When HfZrSi2(1 0 0) in P21/m (15.9-Å-thick slab) is calculated with vdW-DF, the E_vac − EF is 3.4 eV.
We ran PBE+D3(BJ) on a neutral Nb vacancy in NbWS2Se2 in P-6m2 (24-atom cell, from the pure elements) and found that its defect formation enthalpy ΔHf is 3.9 eV.
We ran DFT (r2SCAN) on SnGe3 in R3m and found that its DOS within ~0.4 eV of EF is 0.049 states/eV per atom.
We ran DFT (PBE) on LaCoSi in P4/nmm and found that its volume per atom is 20 Å^3/atom.
When a neutral Te interstitial (Te_i) in Mo2STe3 in P3m1 (supercell size: 24 atoms) is calculated with rev-vdW-DF2 (remark: doubtful), the net spin magnetic moment per cell is 0.114 Bohr magnetons and the highest spin magnetic moment among all atomic sites is 0.039 Bohr magnetons.
We ran DFT (PBE) on B2 CoAl and found that its lattice constant a is 2.851 Å, its crystal density is 6.157 g/cc, its mean distance to the closest neighbouring atom is 2.469 Å and its average nearest-neighbor distance around Al (CN = 8) is 2.469 Å. As measured, CoAl (Pm-3m) has a = 2.854 Å (β) and a density of 6.14 g/cm³ (B2, from lattice parameters).
We ran DFT (PBEsol) on Sb on the Sn site (Sb_Sn) (next to 1 Ge and 3 Si) in Sn2GeSi in R3m (doped with 6.25% antimony) and found that its DOS within ~0.4 eV of EF is 0.186 states/eV per atom.
When fluorite SrF2(1 1 0) (6.0-Å-thick slab) is calculated with DFT (LDA), the calculated smallest direct gap is 5.464 eV.
When Ag substituting for Pt in Fe6PtPd in P4/mmm (1 in 4) is calculated with DFT (PBE), the substitution energy E_sub is 1.6 eV.
We ran DFT (PBE) on Cu on the Co site (Cu_Co) in D019 MoCo3 (sublattice concentration 1/18) and found that its lattice constant a is 5.113 Å, its length of lattice vector c is 4.095 Å, its average bond length at the dopant site (12 nearest neighbors) is 2.557 Å and its atomic volume change ΔΩ/Ω0 is 0.516 %.
When LaSi2TaO8(1 0 0) in I-4m2 (6.9-Å-thick slab) is calculated with DFT (r2SCAN), the surface energy γ is 0.6 J m⁻².
When a two-dimensional (2D) nanosheet of MoSeTe in P-3m1 (N = 2 layers) is calculated with rev-vdW-DF2, the mean distance to the closest neighbouring atom is 2.610 Å, the geometric thickness (center to center of the outermost atoms) is 10.11 Å and the mean layer spacing is 6.538 Å.
When Al substituting for Si (site 3 of 4) in IrPt2PdSi4 in Pm (1 in 16) is calculated with DFT (PBEsol), the DOS within ~0.4 eV of EF is 0.214 states/eV per atom.
When the (11-20) surface of VTaC2 in R-3m (6.2 Å film) is calculated with DFT (PBE), the E_vac − EF is 4.2 eV.
We ran DFT (PBE) on dhcp Co(0001) (6.1-Å-thick slab) and found that its surface energy γ is 2.2 J m⁻². Measurements on Co (Fm-3m) find a mean surface energy of 2.282 J/m² (high temperature, near melting point).
We ran r²SCAN+rVV10 on In5AlAs6 in P1 and found that its calculated max. energy gap near EF is 0.392 eV and its calculated energy gap between occupied and unoccupied states is 0.392 eV.
When AgCuS(1 0 0) in Cmcm (5.8-Å-thick slab) is calculated with PET-OMat-S (machine-learned potential), the surface energy γ is 0.2 J m⁻².
We ran DFT (PBE) on O on the N site (O_N) (next to 3 Sc and 3 Y) in Y2ScInN4 in R3m (doped with 25% oxygen) and found that its calculated max. energy gap near EF is 0.980 eV and its calculated energy gap between occupied and unoccupied states is 0.000 eV.
We ran SCAN on the (001) surface of MgGeO2 in Pnma (5.0 Å film) (remark: doubtful: it includes the strain energy of another functional's geometry) and found that its surface energy γ is 0.5 J m⁻².
When S substituting for C in Si3C in R-3m (1 in 8) is calculated with DFT (PBEsol), the DOS within ~0.4 eV of EF is 0.139 states/eV per atom.
When a neutral Ti antisite on the Hf site (Ti_Hf) in Ti2HfCN2 in Imm2 (30-atom supercell, referenced to the pure elements) is calculated with MACE-MPA-0 (machine-learned potential), the defect formation enthalpy ΔHf is 0.2 eV.
We ran PBE+D3(BJ) on a neutral Pd antisite on the Ta site (Pd_Ta) in Ta2PdS6 in C2/m (27-atom supercell, referenced to the pure elements) and found that its defect formation enthalpy ΔHf is 4.4 eV.
We ran DFT (PBE) on the (110) surface of Ti3Nb2N5 in I4/mmm (8.6 Å film) and found that its E_vac − EF is 2.7 eV.
When VF2(0 0 1) in P42/mnm (8.2-Å-thick slab) is calculated with LDA+U, the highest spin magnetic moment among all atomic sites is 2.650 Bohr magnetons.
We ran DFT (LDA) on a two-dimensional (2D) nanosheet of 1T-SnS2 (N = 3 layers) and found that its conduction band minimum below the vacuum level is 5.4 eV. Measurements on SnS2 (P-3m1) find an electron affinity of 4.16 eV (single crystal, 300 K, slight surface contamination, possible band bending, XPS and IPES).
We ran rev-vdW-DF2 on Bi substituting for W (next to 6 Se) in W2SSe3 in P3m1 (25% Bi) and found that its calculated energy gap between occupied and unoccupied states is 0.000 eV.
When a neutral Cu interstitial defect (Cu_i) in Pb3S2Se in I4/mmm (supercell size: 30 atoms) is calculated with DFT (PBE), the maximum change in position of a host atom is 0.344 Å.
When a neutral As vacancy in Ge2As2Te5 in P-3m1 (36-atom cell) is calculated with DFT (LDA), the calculated max. energy gap near EF is 0.342 eV and the calculated energy gap between occupied and unoccupied states is 0.000 eV.
We ran DFT (PBEsol) on RbK2AuO in P4/mmm (remark: doubtful: the gap is so narrow that the bands may be inverted) and found that its effective mass of electrons is 0.34 m_0.
When TiTa3NbC5(0 1 0) in Imm2 (8.9-Å-thick slab) is calculated with DFT (LDA) (remark: doubtful: it includes the strain energy of another functional's geometry), the surface energy γ is 2.1 J m⁻².
We ran DFT (PBE) on CdAl4 in R-3m and found that its DOS within ~0.2 eV of EF is 0.426 states/eV per atom.
We ran DFT (PBEsol) on a neutral Se antisite on the Cu site (Se_Cu) in orthorhombic CuSe2 (supercell size: 24 atoms) and found that its mean radial displacement of the defect's first coordination shell (positive outward) is 0.161 Å and its maximum change in position of a host atom is 0.186 Å.